Within DFT (LDA), a 4 ML MoS2 film with an AbA-CaC-AbA-BcB stacking pattern (stacking sequence read from the bottom up, capital letters denote anions) (remark: not checked against measurements) is found to have a change in average atomic-site electrostatic potential from layer 1 to layer 2 (numbered from the bottom up) of 94.8 mV, a change in average atomic-site electrostatic potential from layer 2 to layer 3 (numbered from the bottom up) of -81.3 mV and a change in average atomic-site electrostatic potential from layer 3 to layer 4 (numbered from the bottom up) of -96.3 mV. a 4-layer stack of BN in Ab Ba Ab Ba stacking (stacking sequence read from the bottom up, capital letters denote anions) was studied in HSE06 on r2SCAN+rVV10 geometries (remark: not checked against measurements), where its change in average atomic-site electrostatic potential from layer 1 to layer 2 (numbered from the bottom up) equals 22.8 mV, its change in average atomic-site electrostatic potential from layer 2 to layer 3 (numbered from the bottom up) equals -0.1 mV and its change in average atomic-site electrostatic potential from layer 3 to layer 4 (numbered from the bottom up) equals -22.5 mV. Within optB86b-vdW, a 5-layer stack of WSe2 in AbA CaC AbA BaB AbA stacking (stacking sequence read from the bottom up, capital letters denote anions) (remark: not checked against measurements) is found to have a change in average atomic-site electrostatic potential from layer 1 to layer 2 (numbered from the bottom up) of 57.1 mV, a change in average atomic-site electrostatic potential from layer 2 to layer 3 (numbered from the bottom up) of -48.6 mV, a change in average atomic-site electrostatic potential from layer 3 to layer 4 (numbered from the bottom up) of -1.1 mV and a change in average atomic-site electrostatic potential from layer 4 to layer 5 (numbered from the bottom up) of -8.8 mV. Within optB86b-vdW, the AbA CaC AcA CaC AbA polytype of 5-layer WS2 (stacking sequence read from the bottom up, capital letters denote anions) (remark: not checked against measurements) is found to have a change in average atomic-site electrostatic potential from layer 1 to layer 2 (numbered from the bottom up) of 63.6 mV, a change in average atomic-site electrostatic potential from layer 2 to layer 3 (numbered from the bottom up) of -0.1 mV, a change in average atomic-site electrostatic potential from layer 3 to layer 4 (numbered from the bottom up) of 0.1 mV and a change in average atomic-site electrostatic potential from layer 4 to layer 5 (numbered from the bottom up) of -63.6 mV.